DFT results

We ran LDA on monoclinic Ba₂CN₂BrI (space group Cm) and found that its hole mass (harmonic mean over directions) is 1.456 m_e.
When monoclinic Be₂Zn₂Se₃S (space group Cm) is calculated with r2SCAN (remark: without LO-TO splitting), the top optical phonon is 526 cm⁻¹.
When CuYSn (space group P63mc) is calculated with HSE06 (remark: without LO-TO splitting), the top optical phonon is 198 cm⁻¹.
When monoclinic In₂Ga₂AsP₂Sb (space group P2) (-2% isotropic strain within the (100) plane) is calculated with PBEsol (remark: without LO-TO splitting), the top optical phonon is 320 cm⁻¹.
When orthorhombic La₂S₂Te (space group Immm) is calculated with TASK, the calculated band gap is 3.11 eV.
When monoclinic BaMnSO (space group P2₁/m) is calculated with AM05, the calculated band gap is 0.92 eV.
We ran r2SCAN on trigonal PbSi₇ (space group P3m1) and found that its volume is 22.1 Å³ per atom.
When monoclinic Hf₂PtSe₃STe₂ (space group Cm) (+2% isotropic strain within the (001) plane) is calculated with r2SCAN+D3(BJ), the energy relative to the unstrained cell is 7.651 meV/atom and the mean in-plane stress, positive in tension is 2.368 GPa.